Simulation summary

Formula & Symmetry & System & Functional & Remark & Result \\
\hline
cubic BaVS$_{3}$ & Pm$\bar{3}$m & at 2 GPa & rev-vdW-DF2 & doubtful & magnetization M 0.06 μB per atom \\
SrMg6Zn4 & P-6m2 & - & DFT-r2SCAN & - & ΔE$_{f}$ -0.14 eV/atom \\